DFT results

* the gas-phase dissociative ionization e⁻ + ZnF → Zn + F⁺ + 2 e⁻: ωB97M-V//ωB97X-D3(BJ) (remark: not checked against measurements) thermodynamic threshold energy at 0 K 20.32 eV
* the gas-phase ion-pair formation e⁻ + SnH(NMe2) → SnH⁺ + NMe2⁻ + e⁻: ωB97M-V//ωB97X-D3(BJ) (remark: not checked against measurements) thermodynamic threshold energy at 0 K 9.45 eV
* gas-phase ion-pair formation e⁻ + ZnEt(OEt) → Zn(OEt)⁻ + C2H5⁺ + e⁻: CCSD(T)//ωB97X-D3(BJ) (remark: not checked against measurements) thermodynamic threshold energy at 0 K 9.45 eV
* gas-phase dissociative ionization e⁻ + SiMe2I2 → SiMe2I + I⁺ + 2 e⁻: PBE0-D3(BJ)//ωB97X-D3(BJ) (remark: not checked against measurements) thermodynamic threshold energy at 0 K 13.62 eV